We ran HSE06 hybrid DFT on MgZrTeO6 (space group P-31c) and found that its computed minimum direct band gap is 4.75 eV, its computed band gap in the presence of spin-orbit coupling is 4.76 eV and its computed minimum direct band gap with spin-orbit coupling is 4.76 eV.
When Rb2LiScF6 (space group Fm-3m) is calculated with r2SCAN + SOC, the band gap Eg including spin-orbit coupling (r2SCAN) is 7.57 eV.
When tetragonal C8H4CuN4NiS4 (space group #131) is calculated with r2SCAN+rVV10, the formation energy is 0.1 eV atom⁻¹.
When trigonal V4Au2CN (space group #164) is calculated with r2SCAN meta-GGA, the average partial charge on vanadium by Bader partitioning is 1.34 e, the average partial charge on gold by Bader partitioning is -0.88 e, the average partial charge on carbon by Bader partitioning is -1.83 e and the average partial charge on nitrogen by Bader partitioning is -1.77 e.